Q: What does r2SCAN+rVV10 give for the etch step (*N)Si(OH)3 + H2O(g) + H2O(g) → *NH + H2O(g) + Si(OH)4(g) (H2O breaking the last Si-N back bond, with a second H2O as the proton's relay; once the site has reacted with 2 H2O) on (0001) surface of β-Si$_3$N$_4$ terminated by OH (6.0 nm⁻²) and NH (6.0 nm⁻²) (cell area 1.50 nm²) (remark: one edge is a state of the slab's back; the reference surface relaxed to a lower form; the surface is metastable, as it has a lower form)?
A: The lowest unoccupied eigenvalue of the reacted slab, referenced to the vacuum level, with no gas-phase products present is -1.81 eV.

Task: estimate the HSE06-D3(BJ)//r2SCAN+rVV10 result for the etch step (*Ge)Si(OH)3 + HF(g) → *GeH + SiF(OH)3(g) (HF breaking the last Si-Ge back bond) on Ge(111):H (1 H per top Ge) (cell area 1.25 nm²) (remark: its k-points omit Γ, so the gap may be too wide).
Answer: lowest unoccupied eigenvalue of the reacted slab, referenced to the vacuum level, with no gas-phase products present -3.05 eV

Task: estimate the HSE06-D3(BJ)//r2SCAN+rVV10 result for the reaction O-H* + O-AlMe(OiPr)* → (O)2Al(OiPr)* + CH4 (later ligand exchange; following O-H* + AlMe2(OiPr) → O-AlMe(OiPr)* + CH4; the grafted Al is bonded to one O and one OH of the surface) on α-cristobalite SiO$_2$(101) with a single-silanol surface concentration of 4.9 × 10¹⁴ cm⁻² (cell area 1.63 nm²).
Answer: lowest unoccupied eigenvalue of the final-state slab (E$_{vac}$ = 0, any gas-phase product removed) -1.19 eV